Calculated properties

formula; symmetry; case; experiment; method; result
SrZrN2; R-3m; -; -; r²SCAN; calculated least direct gap 1.13 eV
PtSbTe; P213; non-spin-polarized; -; r2SCAN+rVV10; "density 10.40 g/cm³; cohesive energy 4.24 eV/atom; states at Fermi level 0.427 per eV per atom"
LaCuSiTe4; P-1; non-spin-polarized; -; r2SCAN+rVV10; "density 5.61 g/cm³; cohesive energy 3.96 eV/atom; states at Fermi level 0.377 per eV per atom"
NaCu2Se2; I4/mmm; -; -; r2SCAN+rVV10; volume 19 Å³ per atom
Zn3FeO4; Cmcm; -; -; r2SCAN+U; volume 12 Å³ per atom
ScNi2Al2Si; Pmmn; -; -; r²SCAN; "density 4.77 g/cm³; energy above competing phases 58 meV/atom; cohesive energy 4.89 eV/atom; states at Fermi level 0.49 per eV per atom"
KCeCl3; Pnma; -; -; r2SCAN+U; formation energy -2.3 eV per atom
Hf4FeSi; P4/mcc; -; -; r²SCAN; volume 18 Å³ per atom
YMgRu3Zn; R3m; -; -; r²SCAN; formation energy -0.2 eV per atom
Fe2Rh3Si; P-3m1; double counting: fixed, bands: r2scan, kelvin: 600; -; r2SCAN+DMFT at 600 K with a fixed double counting; "magnetic ions' share of the states at the poorer edge of the gap by DMFT, taken as 0 if there is no gap or a wide band sets it 0.00 %; mean lasting moment of the Fe atoms by DMFT 2.79 μB"
La4CuMn3P3O4Te; P4/nmm; -; -; r²SCAN; "largest atomic moment 3.75 μB; magnetisation 0.00 T; lead of parallel spins over the best other order -465 meV per magnetic atom"
Th2AsS; R-3m; -; -; r²SCAN; "shear modulus 43 GPa; Young's modulus 115 GPa"
ZrNb3Fe8; P-4m2; (112) surface; -; r²SCAN; surface energy 2.6 J/m²
CoMn3O4; Amm2; -; -; r2SCAN+U; "largest atomic moment 3.98 μB; magnetisation 0.00 T; lead of parallel spins over the best other order -114 meV per magnetic atom"
V5SiO8; F-43m; -; -; r2SCAN+U; "shear modulus 77 GPa; Young's modulus 205 GPa"
rock-salt calcium monotelluride; -; -; -; derived from diffusion Monte Carlo on cohesion (with LDA's fixed nodes) and from the RPA on formation and cohesion (on r2SCAN's orbitals); shortfall of the RPA's cohesive energy 0.28 eV per atom
AuCrF7; P-1; -; -; r2SCAN+U+rVV10; "density 5.20 g/cm³; energy above competing phases 28 meV/atom"
TaC2O6; Pbam; -; -; r2SCAN+rVV10; volume 16 Å³ per atom
Zn3CoTe5; P21; -; -; r2SCAN+rVV10; magnetic moment 0.0 μB per atom
Au3AlO4; Cccm; -; -; HSE; calculated least direct gap 0.62 eV
InGaV2O6; Pna21; -; -; HSE; formation energy -2.3 eV per atom
Sc2Au3P4; P4/mmm; -; -; r2SCAN+rVV10; volume 19 Å³ per atom
1T-PdS2; P-3m1; no spin; PdS2 (Pbca): formation enthalpy = -19.4 kcal/mol, or -0.28 eV/atom (298 K); r2SCAN+rVV10; formation energy -0.2 eV per atom
Li2MnO2; I-42d; -; -; HSE; "calculated least direct gap 3.58 eV; density 3.10 g/cm³; energy above competing phases 124 meV/atom"